transition-state theory on r2SCAN+rVV10 gives the reaction TiCl3* → TiCl2* + Cl* (further dissociation; following TiCl4 → TiCl3* + Cl*; the grafted Ti is bonded to three Rh of the surface) on pristine Rh(111) surface (cell cross-section 0.99 nm² parallel to the surface) (remark: not checked against measurements; r2SCAN+rVV10's magnetism here may be an artefact) a log k (base 10, s⁻¹), 100 °C of 11.0, a log k (base 10, s⁻¹), 200 °C of 11.3, a log k (base 10, s⁻¹), 300 °C of 11.4 and a log k (base 10, s⁻¹), 400 °C of 11.5.

PBEsol at r2SCAN's lattice gives O(i)-Si(Ga) in indium gallium zinc oxide (InGaZnO4) (P2/m) (Ga and Zn arranged in rows, +1 charge state, slightly distorted from Cs to C1 symmetry) a bond length r(O–O) in the defect center of 1.434 angstrom and an interatomic distance d_Si–O from the defect Si, averaged over 4 adjacent O atoms of 1.723 angstrom.

CCSD(T)-corrected RPA+rSE//r2SCAN+rVV10 predicts that AlCl3 adsorbed on Si(100)-(2×1), with one H on each dimer atom (coverage 0.85 per nm², intact) (remark: not checked against measurements; counts from the monomer, though the vapour can be largely dimers) has an adsorption energy E_ads (negative = exothermic) of -0.74 eV.

rev-vdW-DF2 predicts that an ordered monolayer of the carboxylic acid C13H26O2 (R-COOH → RCOO* + ½ H2, R = dodecyl) on clean gold (111) surface (3.92 molecules/nm², 2 per cell) (remark: this kind of calculation missed its lab check; without the herringbone reconstruction) has a z_max(molecules) − z_max(uncoated surface), excluding H atoms of 12.9 angstrom.

a collision-limit estimate on PBE0-D3(BJ) gives the gas-phase reaction Zn(OMe)2 → Zn(OMe) + OMe (remark: not checked against measurements) a log10 of the upper-bound first-order rate constant (s⁻¹) in the high-pressure limit at 200 °C of -16.7, a log10 of the upper-bound first-order rate constant (s⁻¹) in the high-pressure limit at 300 °C of -10.5 and a log10 of the upper-bound first-order rate constant (s⁻¹) in the high-pressure limit at 400 °C of -6.2.

dielectric-dependent range-separated hybrid r2SCAN predicts that a monolayer of GaS in vacuum with two neighboring sulfur atoms missing from the same plane (remark: such values missed their lab check) has a (0/−) level relative to the valence band maximum of 2.45 eV, a (0/−) level's depth below the conduction band minimum of 1.85 eV, a vacuum-aligned ε(0/-1) of -4.89 eV, a (−/2−) level relative to the valence band maximum of 3.52 eV, a (−/2−) level's depth below the conduction band minimum of 0.77 eV and a vacuum-aligned ε(-1/-2) of -3.81 eV.

DFT (r2SCAN) predicts that vacancy-mediated migration of Ni in ditantalum carbide (Ta2C) (P-3m1) (at a Ta lattice site with a paired Ta vacancy, rich limits bounded by the pure elements or by spontaneously forming vacancies, no competing compounds included) (remark: this method missed its lab check; diffusion in real samples may be far faster) has a diffusion activation energy at the equilibrium vacancy concentration under Ta-rich conditions of 7.87 eV and a diffusion activation energy at the equilibrium vacancy concentration under C-rich conditions of 6.77 eV.

ωB97M-V//ωB97X-D3(BJ) gives NH2⁺ formation by elimination of neutral SiH from gas-phase SiH(NH2)⁺ (remark: not checked against measurements) a ΔE_diss(0 K) of 7.21 eV.

DFT (r2SCAN) predicts that delta-yttrium(II) hydride (Fm-3m) (after r2SCAN structural relaxation) has a Sharvin conductance per unit area through the (001) plane of 0.457 ×10¹⁵ S/m², a Sharvin conductance per unit area through the (110) plane of 0.493 ×10¹⁵ S/m² and a Sharvin conductance per unit area through the (111) plane of 0.524 ×10¹⁵ S/m².

r2SCAN+rVV10 gives the etch step F2(g) → F (near the surface, with no covalent bond to it) + F (on 1 B) (F2 breaking its F-F bond) on monolayer h-BN (computational cell spanning 1.35 nm² in the surface plane) (remark: a structure isn't fully relaxed; charges from the smooth valence density) a Σq_Bader (gas-derived atoms, products adsorbed) of -0.93 e.

r2SCAN on r2SCAN+rVV10 geometries gives intact adsorbed HCOOH on bare MgO (100) substrate (adsorption density 0.71 nm⁻²) (remark: at best metastable, as a reacted form is lower) a change in vacuum level on adsorption (after minus before) of 0.40 eV.

r2SCAN+rVV10 gives the reaction Si-O + H2 → Si-H + H-O of one molecule with one Si-O bond in amorphous SiO2 with one OH group to six Si (modelled as Si36O75H6) (at one 1.63 Å bond picked for a low transition state, with the attacked Si bonded to 4 O, and the leaving O to 2 Si at an angle of 138° to the bond) (remark: not checked against measurements; the glass is a bond-switching model) a reactant complex energy with respect to the isolated molecule and the empty glass of -0.11 eV.

r2SCAN ΔSCF on r2SCAN+rVV10 geometries gives a surface Al atom (bonded to 6 Ni and 4 Al, and to O of the adsorbate; 0.1 Å above the adsorbate-free surface's top heavy atom; one of 2 alike) beside intact adsorbed Cr(CO)6 on bare NiAl (110) substrate (adsorption density 1.08 nm⁻²) (remark: its lab check passed, but had no case like this; its calibration, in a metal, may not carry over; at best metastable, as a reacted form is lower) an Al 2p3/2 core-level binding energy (CLBE, Fermi-level reference, aligned to one measured peak) of 73.02 eV.

r2SCAN+rVV10 predicts that a 6-atom Mo nanocluster on the (101) face of α-cristobalite SiO2 carrying 2.4 Me3SiO groups/nm² and 2.4 OH groups/nm² (most stable configuration found, no reaction with the surface) (remark: this method missed its lab check; an atom lies within the surface; may include a change of the surface itself; includes the cost of raising sunken adatoms to the surface; rests on an intact structure that is metastable against reacting with the surface) has an energy gain per atom on clustering of isolated adatoms (positive if clustering is favorable) of 2.51 eV and an energy to remove one atom from the cluster as an isolated adatom of 3.76 eV.

HSE06-D3(BJ)//r2SCAN+rVV10 gives the reaction C2H2(g) → C2H2* (addition to dangling bonds; one C atom bonds to each site) at two neighbouring atoms of a step's edge (bare C and bare C) on bilayer-stepped 4H-SiC(0001), otherwise H-saturated (cell cross-section 2.62 nm² parallel to the surface) (remark: not checked against measurements) a ΔE_ads before reaction (negative if bound) of -0.26 eV and a reaction energy ΔE, separated reactants → product of -4.37 eV.

r2SCAN on r2SCAN+rVV10 geometries predicts that a Mo atom (in F5Mo; bonded to 5 F, and to O of the surface) of reacted MoF6 (split into F5Mo (on O and Ti) and F (on Ti)) on bare anatase TiO2(101) (coverage 0.86 per nm²) (remark: other products may be lower) has an initial-state Bader charge of Mo (no core hole) of 3.08 e.

r2SCAN+rVV10 gives the reaction MeSO3H → O3SMe* + H* (by O-H scission, opening one of the surface's Si-N bonds; MeSO3H = methanesulfonic acid) on a-Si3N4 surface bearing 4.3 NH2 groups and 4.3 NH groups per nm² (cell footprint 1.16 nm²) (remark: not checked against measurements; its edge-sharing tetrahedra may be unusually reactive; one patch of a glass that a learned potential made; the slab has a lower form) a ΔE_rxn (separated reactants → adsorbed products) of -1.36 eV.

ωB97M-V//ωB97X-D3(BJ) predicts that the gas-phase dissociation MoO2(Me-amd)⁺ → MoO2⁺ + Me-amd (Me-amd: N,N'-dimethylacetamidinato) (remark: not checked against measurements) has a ΔE_diss(0 K) of 6.33 eV.

r2SCAN-D4/SMD//B3LYP-D4 gives the aqueous reaction H3PO4 + Si(OSiH3)4 → Si(OSiH3)3(OP(O)(OH)2) + SiH3(OH) (undissociated molecules at 1 mol/L in pure water, no explicit solvent) (remark: checked against only a few measurements) a ΔG of reaction (25 °C) of 16.3 kJ/mol.

DFT (r2SCAN) gives an extra O atom in amorphous Ir45Ta55 (mean over cells, without zero-point energy) (remark: not checked against measurements; for H in metallic glasses such barriers are mostly above the measured ones; a learned potential made the glass) an activation energy of permeability (per atom, from triplet-state O2 gas) of -1.51 eV.

ωB97M-V//ωB97X-D3(BJ) gives the gas-phase dissociation GeEt3Cl⁻ → GeEt3 + Cl⁻ (remark: not checked against measurements; the ion is at best metastable; a dipole-bound anion wouldn't show in this basis) a ΔE_diss(0 K) of 0.64 eV.

r2SCAN + T-matrix and Boltzmann transport gives the Ti(Ga) defect in zinc-blende gallium monoarsenide (F-43m) (defect charge +1, concentration 1e20 cm⁻³, carrier-phonon scattering not included) (remark: this method missed its lab check on dopants that give free carriers; the defect's scattering is probably a little low) a lattice thermal conductivity at room temperature with defect scattering from force-constant changes only of 27.9 W m⁻¹ K⁻¹.

hybrid DFT (HSE06) gives diffusion of interstitial H in quartz-type germanium(IV) oxide (path: the lowest for long-range travel, charge +1) (remark: a rival form or path lies close; not checked against measurements) a volume of migration, defined as +∂Em/∂p of -7.2 Å³, a strain derivative of the migration barrier for biaxial strain in the (001) plane (tensile positive) of 37 meV/%, a minimum strain derivative of the migration barrier over orientations, uniaxial stress along [100] (tensile strain positive) of -7 meV/% and a (∂Em/∂ε)_max over orientations, uniaxial stress along [100], tension positive of 43 meV/%.

r2SCAN+rVV10 gives the band of the Hf-O stretch of OH bonded to Hf (mixed with the torsion of OH bonded to Hf; one mode per cell) at the reacting site before the step O-H* + SiMe2(NMe2)2 → O-SiMe2(NMe2)* + HNMe2 on hydroxylated m-HfO2(-111) surface (OH coverage: 2.3 nm⁻² terminal, 2.3 nm⁻² bridging) (cell covering 1.3 square nanometres) a ⟨d⟩ of the stretching bonds of 2.037 angstrom, a bond-parallel Cartesian force constant k∥ between the two bonded atoms of 12.6 eV/Å² and a band composition (share of the assigned motion) of 68 %.